Calculated properties

AlB3P4 (#215) / MACE-MPA-0 (machine-learned potential) / excess enthalpy over a mechanical mixture of F-43m AlP and F-43m BP: 244.7 meV atom⁻¹